Computed values

Compound	Symmetry	Theory	Result
EuPF<sub>7</sub>	R3, #146	r²SCAN+rVV10	V/N 12.1 Å^3/atom
CsCl-type MgY	-	r2SCAN	net magnetization 0.00 μ_B/atom